Simulation summary

When tetragonal Ni-Cu-In compound Ni2CuIn (space group #139) is calculated with DFT-PBEsol, the bulk modulus is 165 GPa. When hexagonal hafnium copper telluride (Hf6CuTe2) (space group #189) is calculated with DFT-PBEsol, the bulk modulus is 131 GPa. When Ga2Sc3InN6 (space group P1) is calculated with PET-OMat-S (machine-learned potential), the bulk modulus is 137 GPa. We ran PET-OMAD-S+D3(BJ) (machine-learned potential) on monoclinic Ga2Se4Te (space group #12) and found that its bulk modulus is 31 GPa.